Simulation summary

Ir7Pt [Fm-3m], (110) facet by r²SCAN => surface energy γ 2.8 J/m^2
spinel Ni2GeO4, (100) facet by r2SCAN+U (remark: may be polar) => surface energy γ 1.7 J/m^2
PbBi3S6 [Cmc21], (112) facet by r2SCAN+rVV10 (remark: perhaps lowered by a distortion) => surface energy γ 0.3 J/m^2
Ni [Fm-3m], (111) facet by r²SCAN => surface energy γ 2.1 J/m^2 [experiment: Ni (Fm-3m): mean surface energy 2.3 J/m²]
Pd4B [C2/c], (021) facet by r²SCAN => surface energy γ 1.6 J/m^2
Mg15HgTe8S8 [C2], (22-1) facet by r²SCAN => surface energy γ 0.5 J/m^2
Hg2GeSiP4 [I-4], (110) facet by r²SCAN => surface energy γ 0.8 J/m^2
Pb18ZrTiO22 [I4], (001) facet by r2SCAN+rVV10 (remark: may be polar) => surface energy γ 0.4 J/m^2
YHfN2 [R-3m], (10-14) surface by GGA-PBEsol => surface energy γ 1.4 J/m^2
RbAuSn3 [I4mm], (001) facet by r²SCAN => surface energy γ 0.4 J/m^2
ZrGe2 [Cmcm], (001) facet by r2SCAN+rVV10 => surface energy γ 1.4 J/m^2
V2Ru3Be [P-3m1], (01-11) facet by r²SCAN => surface energy γ 3.3 J/m^2
Y2Rh3Al [R-3m], (10-11) facet by r2SCAN+rVV10 => surface energy γ 2.0 J/m^2
AgSi15B8P8 [C2], (22-3) facet by r²SCAN => surface energy γ 1.5 J/m^2
Sc6Ru7Al16 [Fm-3m], (331) facet by GGA-PBEsol => surface energy γ 1.9 J/m^2
ScInTe3 [R3m], (11-20) facet by r2SCAN+rVV10 => surface energy γ 0.6 J/m^2
Li2SrGeS4 [I-42m], (100) surface by r²SCAN => surface energy γ 0.5 J/m^2
Sc4HfN4 [R-3m], (10-14) facet by LDA => surface energy γ 2.1 J/m^2
Ag4TeSe2 [P1], (1-10) facet by r2SCAN+rVV10 (remark: may be polar) => surface energy γ 0.5 J/m^2
Fe5Ni7 [C2/m], (100) surface by r²SCAN => surface energy γ 2.5 J/m^2
MnPd7Ge2 [I4/mmm], (101) facet by r²SCAN => surface energy γ 1.4 J/m^2
Y3Ge4 [Cmcm], (114) facet by r²SCAN => surface energy γ 1.1 J/m^2
SnGe7 [P-43m], (311) surface by r²SCAN => surface energy γ 1.0 J/m^2
CaMgSi [Pnma], (100) facet by GGA-PBEsol => surface energy γ 0.9 J/m^2
Ba3Sc4O9 [R-3], (10-17) facet by r²SCAN => surface energy γ 1.1 J/m^2
NbZn2Ga [P4/mmm], (112) surface by r2SCAN+rVV10 => surface energy γ 2.1 J/m^2
SbSiTe3 [R-3], (0001) facet by r²SCAN => surface energy γ 0.0 J/m^2
LaGaTe2 [Cmcm], (131) facet by r2SCAN+rVV10 => surface energy γ 0.6 J/m^2
ZrTi4Be5 [P4/mmm], (100) surface by r²SCAN => surface energy γ 2.6 J/m^2
Ni2Ge3O8 [C2/m], (001) facet, alt. termination by r2SCAN+U => surface energy γ 1.3 J/m^2
La2Pt2O7 [Fd-3m], (110) facet by r²SCAN (remark: may be polar) => surface energy γ 1.4 J/m^2
monoclinic TaTe2 [C2/m], (20-1) facet by vdW-DF3-opt2 => surface energy γ 0.2 J/m^2